First-principles data

interstitially dissolved H at the Σ3 (112)[1-10] symmetric tilt grain boundary in CsCl-type NiAl, with 2.49 solute atoms per square nanometre | r2SCAN meta-GGA | minimum H-Ni internuclear distance 1.57 Å | change in grain boundary normal expansion with respect to the clean boundary 0.04 Å